Computed values

1. Li4NI (R-3m), neutral Li vacancy (6-fold site), 24-atom cell, from the pure elements: GGA-PBE defect formation energy 1.11 eV